Simulation summary

an O vacancy with added F near the interface of amorphous Al2O3 on amorphous SiO2, 5.2 Å into the amorphous Al2O3 from interface 1
functional: hybrid DFT (HSE06)
remark: one site in one model; this method missed its lab check
A_iso(27Al) of the atom with the highest spin population, q = 0: 412.6 MHz